Calculated properties

## Bi3SbSTe5 in Cm, #8, neutral V_Te (site 3 of 5), vs. pure elements, 30 atoms/cell
r2SCAN+D3(BJ) results
energy of formation: 1.7 eV

## CuIrGeS4 in Imma, #74, neutral S_Ir, vs. pure elements, 28 atoms/cell
DFT (PBEsol) results
energy of formation: 3.4 eV